amorphous SiC:H with a hydrogen content of 42 at.% (simulation cell Si40C44H60), reaction Si-C + H2S → Si-SH + H-C of one molecule with one Si-C bond, mean over 3 typical bonds by r²SCAN+rVV10 (remark: barely checked against measurements; the glass is a bond-switching model; probably about 0.2 eV too low, to judge by coupled cluster on molecules; many such bonds gave no path) → ETS (vs. free gas + empty glass) 3.17 eV, activation energy relative to the molecule's lowest-energy state next to the bond 2.93 eV
amorphous SiO2 of low density, reaction Si-O + NH3 → Si-NH2 + H-O of one molecule with one Si-O bond, mean over 3 typical bonds by r²SCAN+rVV10 (remark: barely checked against measurements; the glass is a bond-switching model; probably about 0.2 eV too low, to judge by coupled cluster on molecules) → ETS (vs. free gas + empty glass) 1.74 eV
amorphous hydrogenated silicon with 10 at.% hydrogen content (simulated as H12Si108), reaction Si-Si + CH3OH → Si-OCH3 + H-Si of one molecule with one Si-Si bond, mean over 3 typical bonds by r²SCAN on r²SCAN+rVV10 geometries (remark: barely checked against measurements; a learned potential made the glass; some cells of the glass have a lower form; probably about 0.2 eV too low, to judge by coupled cluster on molecules; many such bonds gave no path; at some sites the attacked bond doesn't fully break; at some sites a higher saddle may lie on the way) → ETS (vs. free gas + empty glass) 3.22 eV